Computed values

a-InGaZnO4 at a low density of 4.75 g/cm³, Zn atom (bonded to 4 O; 3.94 Å from the defect) at an O vacancy holding one H (charge -1; as H on metal; the missing O was bonded to 2 In and 1 Ga; nearest metals Ga at 1.7 Å, In at 2.6 Å, Ga at 3.2 Å, Zn at 3.3 Å and In at 3.5 Å) / HSE06 on r2SCAN geometries (remark: such values missed their lab check; a learned potential made the glass; it may ionize in a larger cell; metals trap two of the electrons, and in HSE06 such forms are almost never as stable as charge +1) / C_Q(⁶⁷Zn): 29.7 MHz